Simulation summary

At the DFT-LDA level, an isolated sheet of MoSSe shows an E_vac − E_CBM of 4.21 eV.
At the GGA-PBEsol level, TaNbP2 (Pmc21) shows a ρ of 8.963 g cm⁻³ and an average distance from each atom to its closest neighbor of 2.521 angstrom.
At the PET-OMAD-S (machine-learned potential) level, K2Si2O5 (I41/a) (+2% biaxial strain in the (110) plane) shows an elastic strain energy of 2.800 meV atom⁻¹ and a mean biaxial stress (tension positive) of 1.356 GPa.
At the r²SCAN level, AsBaPSn₂ (P4mm, no. 99) (P = 1.5 GPa) (remark: doubtful) shows a near-Fermi-level density of states (DOS, window half-width ≈ 0.2 eV) of 0.387 states/eV per atom.
At the GGA-PBEsol level, IrMn (Cmmm, no. 65) (remark: not the ground state) shows a near-Fermi-level density of states (DOS, window half-width ≈ 0.2 eV) of 1.009 states/eV per atom, a mean Fermi velocity ⟨vF⟩ of 4.392 10⁵ m/s, a spin polarisation near the Fermi level of 7.70 % and a max. atomic spin moment ms of 3.020 μ_B.
According to GGA-PBE, C₃Nb₄Si (P6₃/mmc, no. 194) (uniaxial [0001] strain of -1%) (remark: doubtful) has a near-Fermi-level density of states (DOS, window half-width ≈ 0.4 eV) of 0.384 states/eV per atom.
According to SevenNet-0 (machine-learned potential), GeNb (Fm3̄m, no. 225) has an elastic constant C11 of 283.7 GPa, an elastic constant C12 of 70.14 GPa and an elastic constant C44 of -4.69 GPa.
According to DFT-LDA, MoS₂Te₂Ti (P6̄m2, no. 187) (-1.5% (0001) biaxial strain) has a near-Fermi-level density of states (DOS, window half-width ≈ 0.2 eV) of 0.651 states/eV per atom and a max. atomic spin moment ms of 0.000 μ_B.
According to DFT-LDA, an isolated sheet of GeSe (biaxial in-plane strain ε = +1.5%) has an E_vac − E_VBM of 5.14 eV.
At the HSEsol level, BiGe₂Sb₃Te₈ (C222, no. 21) shows a calculated E_gap of 0.00 eV.
At the GGA-PBE level, Si₆Ta₂W (C222, no. 21) shows a near-Fermi-level density of states (DOS, window half-width ≈ 0.2 eV) of 0.293 states/eV per atom.
According to GGA-PBEsol, ordered Hf₀.₁₂₅Zr₀.₇₅Ti₀.₁₂₅N (P2/m, no. 10) has a unit cell dimension a of 5.520 angstrom, a cell length b of 3.185 angstrom, a unit cell dimension c of 10.59 angstrom, a ρ of 8.022 g cm⁻³, an average distance from each atom to its closest neighbor of 2.236 angstrom and a lattice angle β of the conventional cell of 99.93 deg.
At the r²SCAN level, ordered W₀.₅Mo₀.₅N (P6₃/mmc, no. 194) shows an enthalpy of formation of -0.35 eV/atom.
According to MACE-MPA-0 (machine-learned potential), hexagonal AlO₃Y (P6₃/mmc, no. 194) has an energy difference ΔE with respect to the Pm3̄m phase of -41.41 meV atom⁻¹.
According to r²SCAN, B₁₃C₂ (R3̄m, no. 166) (+1.5% (101̄0) biaxial strain) has a unit cell dimension c of 12.27 angstrom, a ρ of 2.394 g cm⁻³, an average distance from each atom to its closest neighbor of 1.652 angstrom, a distance from carbon to the closest atom in its first coordination shell of 1.444 angstrom, a distance from carbon to the furthest atom in its first coordination sphere of 1.620 angstrom and an εzz (z normal to the (101̄0) plane) of -0.501 %. In experiments on unstrained B13C2 (R-3m), a = 5.67, c = 12.19 Å. In experiments on unstrained B6.5C (alloy, R-3m), the density is 2.44 g/cm³ (X-ray).
According to DFT-LDA, Ag₂ClF (P4/mmm, no. 123) (remark: without LO-TO splitting) has a maximum zone-center phonon frequency (no LO-TO splitting) of 280 cm-1.
At the GGA-PBE level, NbTi₅ (Pmmm, no. 47) shows a ρ of 5.263 g cm⁻³, an average distance from each atom to its closest neighbor of 2.884 angstrom, a unit cell dimension a of 2.946 angstrom, a cell length b of 3.988 angstrom, a unit cell dimension c of 8.926 angstrom and a mean distance d_avg of the 12 nearest atoms from the Ti site of 2.910 angstrom.
According to GGA-PBEsol, ordered InAs₀.₇₅Sb₀.₂₅ (Cm, no. 8) (+1.6% [100] uniaxial strain, lateral dimensions fixed) has a calculated E_gap of 0.00 eV.
According to GGA-PBEsol, ordered Cd₀.₅Hg₀.₅S₀.₅Te₀.₅ (P3m1, no. 156) (-2% (0001) biaxial strain) has an εzz (z normal to the (0001) plane) of 1.656 %.
At the PBE+rVV10L level, Pb5Si3C4 (Pm) shows a calculated E_gap of 0.00 eV.
At the PET-OMat-S (machine-learned potential) level, ordered CuCd₀.₅Zn₀.₅O₂ (Cm, no. 8) shows a G_VRH of 20.70 GPa, a polycrystalline Young's modulus (Hill) of 58.38 GPa, a Poisson's ratio from the Hill-averaged bulk and shear moduli of 0.410, a longitudinal acoustic velocity (polycrystalline average) of 4.815 km/s, a polycrystalline transverse sound velocity of 1.880 km/s and a Debye temperature (elastic) of 269.3 K.
At the DFT-LDA level, Ga₄GeTe₇ (P3̄m1, no. 164) (remark: doubtful: it includes the strain energy of another functional's geometry) shows an enthalpy of formation of -0.15 eV/atom.
At the GGA-PBEsol level, ordered Sn₀.₂Ge₀.₂Si₀.₆ (R3m, no. 160) shows an atomic volume of 23.2 A^3/atom.
According to GGA-PBE, ordered Zr₀.₂₅Ti₀.₇₅O₂ (Cm, no. 8) (+1.6% (100) biaxial strain) has an elastic strain energy of 4.704 meV atom⁻¹ and a mean biaxial stress (tension positive) of 3.570 GPa.